DFT results

With rev-vdW-DF2, we obtain for the transition state for diffusion of Si into the N-terminated ε-TaN(10-11) surface (1.2 Si atoms/nm², between the most stable surface site and the most stable site 2.15–4.3 Å below the surface) (remark: the saddle leads to a state with a displaced host atom) a signed vertical distance of Si above the clean slab's top atoms of -2.66 Å, a Si–N nearest-neighbour distance of 1.76 Å, a Si–Ta nearest-neighbour distance of 2.27 Å and a net Bader charge of Si of 0.46 e.